Calculated properties

Task: estimate the PBEsol result for F4 O2 Rb2 Te1 in C2/m (remark: without LO-TO splitting).
Answer: highest zone-center phonon 812 cm-1

Q: What does PBEsol give for Cs1 Rb1 Sb1 Tl1 in Imm2 (remark: without LO-TO splitting)?
A: The highest zone-center phonon is 115 cm-1.

Task: estimate the EAM (force field) result for TaWMo2 in P4/mmm (remark: without LO-TO splitting).
Answer: highest zone-center phonon 237 cm-1

Q: What does SevenNet-0 (machine-learned potential) give for Cu4 Ge2 Mn3 in P-62m (remark: without LO-TO splitting)?
A: The highest zone-center phonon is 200 cm-1.